Relaxed structures from a DFT study of Au on C's site in C (Fd-3m)

They can include metastable forms and reference structures, such as a clean host or a free molecule. Learned potentials proposed many of the starting structures, and made any amorphous part.

A periodic cell (AuC215, charge -2, net moment 1 μB), relaxed in HSE06:
216
Lattice="0 0 10.6793 0 -10.6793 0 10.6793 0 0" pbc="T T T"
C 4.218 -6.926 0.231
C 1.975 -4.683 0.231
C 0.441 -10.238 0.441
C 4.008 -10.242 0.441
C 7.578 -10.248 0.444
C 2.23 -8.465 0.439
C 5.836 -8.509 0.448
C 9.342 -8.46 0.441
C 0.436 -6.671 0.439
C 7.569 -6.679 0.442
C 5.789 -4.902 0.45
C 9.338 -4.893 0.441
C 0.393 -3.066 0.448
C 3.999 -3.112 0.45
C 7.566 -3.112 0.445
C 2.222 -1.333 0.442
C 5.789 -1.335 0.445
C 9.332 -1.323 0.444
C 3.117 -9.351 1.332
C 6.704 -9.374 1.33
C 10.218 -9.363 1.335
C 4.949 -7.625 1.3
C 8.456 -7.568 1.333
C 6.678 -5.789 1.336
C 10.23 -5.784 1.332
Au 3.154 -5.747 1.295
C 1.276 -3.952 1.3
C 8.453 -4.004 1.334
C 3.113 -2.223 1.336
C 6.697 -2.204 1.34
C 10.206 -2.197 1.33
C 1.333 -0.445 1.333
C 4.898 -0.448 1.334
C 8.457 -0.445 1.333
C 1.3 -7.601 1.352
C 4.938 -3.963 1.374
C 2.225 -10.238 2.224
C 5.792 -10.241 2.224
C 9.339 -10.242 2.223
C 0.412 -8.489 2.22
C 4.01 -8.465 2.219
C 7.571 -8.462 2.224
C 5.794 -6.677 2.225
C 9.342 -6.677 2.224
C 0.436 -4.891 2.219
C 7.569 -4.894 2.227
C 2.224 -3.108 2.225
C 5.826 -3.075 2.226
C 9.339 -3.109 2.224
C 0.439 -1.33 2.224
C 4.007 -1.333 2.227
C 7.576 -1.325 2.224
C 2.049 -6.853 2.4
C 4.218 -4.683 2.474
C 1.33 -9.357 3.119
C 4.896 -9.348 3.112
C 8.456 -9.348 3.115
C 3.097 -7.601 3.149
C 6.68 -7.565 3.113
C 10.223 -7.571 3.119
C 1.3 -5.804 3.149
C 8.456 -5.785 3.116
C 6.693 -3.999 3.126
C 10.232 -4.005 3.112
C 1.336 -2.222 3.113
C 4.902 -2.208 3.126
C 8.457 -2.222 3.117
C 3.116 -0.445 3.116
C 6.68 -0.444 3.117
C 10.233 -0.445 3.115
C 4.949 -5.753 3.173
C 3.149 -3.952 3.173
C 0.443 -10.239 4.006
C 4.008 -10.238 4.008
C 7.566 -10.234 4.004
C 2.229 -8.489 4.037
C 5.786 -8.454 4.002
C 9.341 -8.459 4.006
C 0.412 -6.672 4.037
C 4.01 -6.671 4.013
C 7.571 -6.676 4.01
C 2.23 -4.891 4.013
C 9.342 -4.894 4.008
C 0.447 -3.115 4.002
C 7.573 -3.111 4.009
C 2.225 -1.33 4.01
C 5.79 -1.328 4.009
C 9.346 -1.335 4.004
C 5.836 -4.9 4.056
C 4.001 -3.066 4.056
C 3.114 -9.363 4.91
C 6.676 -9.345 4.893
C 10.234 -9.346 4.894
C 1.33 -7.571 4.905
C 4.896 -7.564 4.896
C 8.456 -7.568 4.895
C 3.117 -5.784 4.898
C 6.704 -5.782 4.922
C 10.218 -5.787 4.91
C 1.337 -4.005 4.896
C 4.905 -3.996 4.915
C 8.458 -4.003 4.898
C 3.119 -2.197 4.922
C 6.678 -2.224 4.898
C 10.236 -2.225 4.893
C 1.334 -0.445 4.895
C 4.898 -0.443 4.898
C 8.456 -0.445 4.894
C 2.226 -10.242 5.79
C 5.787 -10.235 5.783
C 9.345 -10.236 5.783
C 0.443 -8.459 5.787
C 4.008 -8.46 5.786
C 7.566 -8.457 5.782
C 2.225 -6.677 5.786
C 5.793 -6.676 5.789
C 9.339 -6.675 5.79
C 0.441 -4.894 5.786
C 4.008 -4.893 5.79
C 7.578 -4.897 5.796
C 2.225 -3.109 5.789
C 5.79 -3.111 5.794
C 9.346 -3.114 5.783
C 0.445 -1.335 5.782
C 4.005 -1.323 5.796
C 7.566 -1.335 5.785
C 4.898 -9.35 6.67
C 1.334 -9.348 6.672
C 8.456 -9.347 6.673
C 3.116 -7.568 6.672
C 6.68 -7.569 6.671
C 10.233 -7.568 6.672
C 1.333 -5.785 6.672
C 4.898 -5.787 6.675
C 8.457 -5.785 6.672
C 3.115 -4.004 6.675
C 6.679 -4.004 6.678
C 10.23 -4.003 6.67
C 1.332 -2.222 6.671
C 4.897 -2.223 6.678
C 8.454 -2.225 6.674
C 3.116 -0.445 6.672
C 6.676 -0.447 6.674
C 10.234 -0.445 6.673
C 0.445 -10.234 7.562
C 4.005 -10.248 7.55
C 7.566 -10.237 7.562
C 2.225 -8.462 7.557
C 5.79 -8.462 7.555
C 9.346 -8.457 7.562
C 0.439 -6.676 7.557
C 4.007 -6.679 7.56
C 7.576 -6.676 7.552
C 2.222 -4.894 7.56
C 5.789 -4.897 7.562
C 9.332 -4.897 7.551
C 0.44 -3.111 7.555
C 4.004 -3.112 7.562
C 7.563 -3.115 7.565
C 2.225 -1.325 7.552
C 5.786 -1.338 7.565
C 9.344 -1.335 7.562
C 3.119 -9.375 8.424
C 1.336 -7.565 8.449
C 4.902 -7.578 8.435
C 8.457 -7.569 8.449
C 6.697 -5.792 8.431
C 10.206 -5.782 8.424
C 1.323 -3.999 8.435
C 8.45 -4.004 8.45
C 3.109 -2.204 8.431
C 4.897 -0.451 8.45
C 1.332 -0.444 8.449
C 6.678 -9.35 8.451
C 10.236 -9.345 8.452
C 3.113 -5.789 8.45
C 4.891 -4.01 8.455
C 6.673 -2.228 8.455
C 10.231 -2.224 8.451
C 8.454 -0.447 8.452
C 2.225 -10.241 9.336
C 5.79 -10.246 9.339
C 9.346 -10.235 9.341
C 0.447 -8.454 9.342
C 4.001 -8.509 9.293
C 7.573 -8.462 9.338
C 2.224 -6.677 9.335
C 5.826 -6.679 9.302
C 9.339 -6.676 9.336
C 0.393 -4.9 9.293
C 3.999 -4.902 9.339
C 7.566 -4.897 9.339
C 2.223 -3.075 9.302
C 5.781 -3.12 9.347
C 9.334 -3.111 9.339
C 0.44 -1.328 9.338
C 4.004 -1.335 9.339
C 7.563 -1.338 9.342
C 4.905 -9.368 10.223
C 8.458 -9.35 10.23
C 1.337 -9.348 10.232
C 3.149 -7.625 10.179
C 6.693 -7.578 10.226
C 10.232 -7.564 10.232
C 1.276 -5.753 10.179
C 4.938 -5.826 10.19
C 8.453 -5.787 10.231
C 3.075 -3.963 10.19
C 6.674 -4.01 10.237
C 10.213 -3.996 10.223
C 1.323 -2.208 10.226
C 4.891 -2.227 10.237
C 8.45 -2.223 10.231
C 6.679 -0.451 10.231
C 3.115 -0.448 10.231
C 10.23 -0.443 10.23
